Simulation summary

formula  space group  system  method  remark  result
ordered Si₀.₅Sn₀.₅  P3̄m1, No. 164  -  SevenNet-l3i5 (machine-learned potential)  -  V/N 28.0 A^3/atom
MgBi2O6  P42/mnm  Ir substituting for Bi, 1 in 8  LDA  doubtful  net spin magnetization integrated over the cell 0.446 Bohr magnetons; highest spin moment of any atom 0.223 Bohr magnetons
Pd6InSb  P4/mmm  neutral Sb vacancy, 32-atom cell, from the pure elements  r2SCAN  -  defect formation energy 3.36 eV
Zn₄Cd₂S₅Se  Pm, No. 6  bismuth incorporated on the cadmium sublattice (next to 4 S), site fraction 1/4  PBEsol  -  calculated maximum bandgap in the neighbourhood of the Fermi energy 1.090 eV; calculated highest occupied to lowest unoccupied eigenvalue gap 0.000 eV
Be₂MgS₃  Cc, No. 9  -  PET-OMat-S (machine-learned potential)  -  formation energy -1.14 eV per atom
Zr₃Se₂Te₄  P3̄m1, No. 164  -  r2SCAN+rVV10  -  density of electronic states g(E) within roughly 0.4 eV on either side of the Fermi level 0.248 states/eV per atom
GaRhSe₃  P2₁/m, No. 11  2D sheet, layer count 2  rVV10  -  IP 5.54 eV
In₂ZnTi₉  P4/mmm, No. 123  neutral zinc-on-indium antisite defect, vs. pure elements, 24 atoms/cell  r2SCAN  -  defect formation energy 0.30 eV
CdSbTe2Cl  C2/m  -  HISS  -  V/N 31.9 A^3/atom
PbInHf₆  P6̄m2, No. 187  -  LDA  -  density of electronic states g(E) within roughly 0.4 eV on either side of the Fermi level 0.782 states/eV per atom
SnZnTaMg  P1̄, No. 2  -  r2SCAN  -  density of electronic states g(E) within roughly 0.4 eV on either side of the Fermi level 0.530 states/eV per atom; Voigt–Reuss–Hill shear modulus 54.10 GPa; Hill-averaged Young's modulus 138.5 GPa; VRH Poisson's ratio 0.280; vL (polycrystal) 4.443 km/s; speed of sound (shear waves, polycrystal) 2.457 km/s
Ba3In2Bi4  -  (010) film, about 7 Å thick (on the ordered crystal's own axes), with Tl for the outermost In  rMS-RPBEl  -  work function Φ 3.13 eV
AlHf₂  I4/mcm, No. 140  (100) face, 16.9 Å thick film  BLYP  -  density of electronic states g(E) within roughly 0.2 eV on either side of the Fermi level 0.986 states/eV per atom
Mg5Ga2  C2/c  Cd substituting for Ga, 1 in 8  AM05  doubtful: it includes the strain energy of another functional's geometry  substitutional energy 0.28 eV
Al₆Zn₂Ni  P6̄2m, No. 189  (101̄0) face, 17.9 Å thick film  r2SCAN+rVV10  -  surface energy γ 1.10 J/m2
Sc2PBi  R3m  (11-20) surface, 3.7 Å film  LDA  doubtful: it includes the strain energy of another functional's geometry  surface energy γ 1.02 J/m2